Computed values

crystal  symmetry  case  functional  result  measured
Na2MnRuO4  P2/m  -  hybrid DFT (HSE06)  formation energy from the elements -1.56 eV/atom  -
orthorhombic K2CuNbSe4  No. 70  -  DFT (r2SCAN)  magnetic moment 0.00 μB/atom  -
orthorhombic TaFeSi  No. 62  NM calculation  DFT (r2SCAN)  formation energy from the elements -0.48 eV/atom  -
rhombohedral tungsten(III) chloride (WCl3)  No. 148  -  r2SCAN+rVV10  magnetic moment 0.00 μB/atom  -
tetragonal Ca2ZrF8  No. 121  -  hybrid DFT (HSE06)  calculated minimum vertical gap between the valence and conduction bands 8.90 eV  -
orthorhombic V2O3F  No. 74  -  r2SCAN+U+rVV10  ρ_calc 4.50 g/cm³  V2O3F (rutile, P42/mnm): density 4.57 g/cm³ (X-ray density, X-ray cell)
tetragonal Co2Ni3Al6  No. 123  -  DFT (r2SCAN)  magnetic moment 0.21 μB/atom  -
tetragonal Sr2MnSnO6  No. 87  -  DFT (r2SCAN)  magnetic moment 0.00 μB/atom  -
tetragonal NH4FeS2  No. 122  -  DFT (r2SCAN)  ρ_calc 2.10 g/cm³; ΔE vs. competing phases 19 meV/atom; cohesive energy 3.53 eV/atom  -
Co3Sb2O6  P-1  -  r2SCAN+U  calculated E_gap 2.27 eV  -
monoclinic B2H5Cl  No. 11  -  r2SCAN+rVV10  cell volume per atom 11.5 Å³/atom  -
hexagonal NbFeAs  No. 189  NM calculation  DFT (PBE)  G-modulus 77 GPa; tensile modulus 206 GPa  -
tetragonal magnesium silicide (Mg2Si)  No. 139  -  DFT (PBE)  ρ_calc 2.19 g/cm³; ΔE vs. competing phases 235 meV/atom; cohesive energy 2.44 eV/atom; density of states at the Fermi level 0.38 per eV per atom  Mg2Si (fluorite, Fm-3m): density 1.95 g/cm³ (calculated from lattice constant)
ZrOsInGa4  P4/mmm  -  DFT (r2SCAN)  ρ_calc 8.91 g/cm³; cohesive energy 4.27 eV/atom; density of states at the Fermi level 0.34 per eV per atom  -
orthorhombic Y2Pt3Zn  No. 26  -  DFT (r2SCAN)  ρ_calc 11.78 g/cm³; ΔE vs. competing phases 46 meV/atom; cohesive energy 5.57 eV/atom; density of states at the Fermi level 0.50 per eV per atom  -
triclinic RbBiClF6  No. 2  -  derived from G₀W₀@HSE06  G0W0 correction to the HSE06 band gap 2.88 eV  -
monoclinic Tl2HgI4  No. 14  -  r2SCAN+rVV10  cell volume per atom 41.3 Å³/atom  -
rhombohedral Li2CrVO4  No. 166  -  r2SCAN+U  calculated E_gap 1.16 eV  -
MnFe2B3  Pnma  -  DFT (r2SCAN)  cell volume per atom 8.3 Å³/atom  -
HfTa4As4  I4/m  -  DFT (r2SCAN)  formation energy from the elements -0.57 eV/atom  -
hexagonal YHSe  No. 187  -  r2SCAN+rVV10  cell volume per atom 16.5 Å³/atom  -
monoclinic KAgO2  No. 12  -  r2SCAN+rVV10  formation energy from the elements -0.81 eV/atom  -
hexagonal NbFeGe  No. 189  double counting: fixed, kelvin: 600  PBEsol+DMFT at 600 K with a fixed double counting  share of the density of states projected onto magnetic ions at the poorer gap edge in dynamical mean-field theory (0 if there is no gap or a wide band sets it) 0.0 %  -
Y8Rh3Si8  Pm  -  DFT (r2SCAN)  formation energy from the elements -0.95 eV/atom  -